compound, space group, theory, remark, result
SrTmIO6, P-31c, r2SCAN shifted to the HSE06 gap, -, no(589 nm) 1.82; real part of the refractive index for E ∥ c at 589 nm 1.75
SnZrHfN, No. 187, r²SCAN, -, σ_abs/V for a small spherical nanoparticle in water at λ = 400–700 nm 15 μm²/μm³; σ_abs/V for a small spherical nanoparticle in water at λ = 700–1350 nm 5.5 μm²/μm³
Ti3Bi2, R-3m, r²SCAN, -, Ti 3d PDOS at EF (states/eV/Ti atom) 0.71; Bi 6s PDOS at EF (states/eV/Bi atom) 0.009; Bi 6p PDOS at EF (states/eV/Bi atom) 0.17
ZnPdIrZr, No. 119, r²SCAN, -, imaginary part of the interband dielectric function at 0.5 eV 26; imaginary part of the interband dielectric function at 0.75 eV 20; imaginary part of the interband dielectric function at 1 eV 35; imaginary part of the interband dielectric function at 1.25 eV 27; imaginary part of the interband dielectric function at 1.5 eV 23; imaginary part of the interband dielectric function at 2 eV 22
ScTlSe2, No. 194, r2SCAN+rVV10, -, calculated minimum direct band gap with spin-orbit coupling 1.41 eV
Tm2PmCs3Te6, No. 12, r2SCAN+rVV10, -, "m*h,a 0.38 m_0; hole effective mass along b 0.38 m_0; mh* (⊥ ab plane) 2.8 m_0"
CaSi6N8, No. 44, r²SCAN, -, ρ_calc 3.03 g/cm³
TiF, No. 156, r2SCAN+U+rVV10, -, imaginary part of the interband dielectric function at 0.5 eV 9.3; imaginary part of the interband dielectric function at 0.75 eV 6.5; imaginary part of the interband dielectric function at 1 eV 5.4; imaginary part of the interband dielectric function at 1.25 eV 5.6; imaginary part of the interband dielectric function at 1.5 eV 17; imaginary part of the interband dielectric function at 2 eV 10
Zr2FeCu, P4/mmm, r²SCAN, -, unscreened free-electron (Drude) plasma energy 4.92 eV; smallest eigenvalue of the unscreened plasma frequency tensor 4.74 eV; first (lowest) plasmon energy 15.00 eV; total solar absorptance of an opaque surface 42 %; luminous transmittance of a 10 nm thick film 25 %; hyperbolic bandwidth 0.00 eV
Ca6AgGa5, Cmmm, r²SCAN, -, σ_abs/V for a small spherical nanoparticle in water at λ = 400–700 nm 28 μm²/μm³; σ_abs/V for a small spherical nanoparticle in water at λ = 700–1350 nm 5.5 μm²/μm³
C11H6ClN4O3Re, No. 2, r2SCAN+rVV10, -, energy above hull (E_hull) 254 meV atom⁻¹; cohesive energy per atom 5.47 eV/atom; ρ_calc 2.56 g/cm³; ΔEf with SOC -0.236 eV/atom
CrNi12Zn3, P4/mmm, r²SCAN, -, G-modulus 88.4 GPa; Young's modulus 230 GPa; Poisson's ratio ν 0.30; ρ_calc 9.00 g/cm³; bulk modulus B 193 GPa; elastic anisotropy index Aᵁ 1.3
CoGeOS, No. 11, r2SCAN+rVV10, elastically unstable, elastic stiffness constant C46 1.6 GPa
Sn2In2CsBr7, No. 44, r2SCAN+rVV10, -, Vzz at the Cs nucleus -4.29 ×10²¹ V/m²; asymmetry parameter η of the Cs EFG tensor 0.49; Cs quadrupolar coupling constant CQ (absolute value) 0.356 MHz; Cs NQR frequency ν_NQR (highest line) 0.074 MHz; Vzz at the In nucleus -4.41 ×10²¹ V/m²; asymmetry parameter η of the In EFG tensor 0.68
Ga2FeZr6, No. 189, r²SCAN, -, mean Zr Bader volume 18.1 Å^3; mean Fe Bader volume 21.2 Å^3; mean Ga Bader volume 24.7 Å^3
InRh4Mg3, No. 166, r²SCAN, -, mean Mg Bader volume 5.2 Å^3; mean Rh Bader volume 22.7 Å^3; mean In Bader volume 15.3 Å^3
AgPd4Ca5, No. 123, r²SCAN, -, elastic stiffness constant C11 90.7 GPa; elastic stiffness constant C12 40.9 GPa; elastic stiffness constant C13 38.3 GPa; elastic stiffness constant C33 87.0 GPa; elastic stiffness constant C44 26.0 GPa; elastic stiffness constant C66 25.5 GPa
Au3Ca4Ge, No. 139, r²SCAN, -, L* 86; redness (a*) -2; CIELAB yellow-blue coordinate b* 23; colour coordinate C* (CIELAB) 23
PdRh6Cr2, No. 12, r²SCAN, -, calculated energy gap 0.00 eV
Hf2MgSc4, No. 166, r²SCAN, -, heat of formation 0.03 eV/atom
PdCu4Au3, Pmma, r²SCAN, -, average volume per atom 14.2 Å³/atom
Ni14TiMg, No. 123, r²SCAN, -, local magnetic moment on Ti -0.22 μB
In3CuSc5, No. 193, r²SCAN, -, mean Sc Bader volume 13.1 Å^3; mean Cu Bader volume 23.4 Å^3; mean In Bader volume 36.6 Å^3
KSmF4, Pnma, r²SCAN, -, elastic stiffness constant C44 26.3 GPa; elastic stiffness constant C55 35.4 GPa; elastic stiffness constant C66 39.2 GPa